| Compound | Space group | observed | Functional | Volumetric mass density [g/cm3] | E<sub>hull</sub> (compound itself excluded from the hull) [meV atom⁻¹] | Cohesion energy [eV atom⁻¹] |
|---|---|---|---|---|---|---|
| BiNaSe<sub>2</sub> | Fdd2, #43 | BiNaSe2 (NaCl type, disordered cations, Fm-3m): density = 6.4 g/cm³ (powder, pycnometer) | r2SCAN+rVV10 | 6.11 | 28 | 3.10 |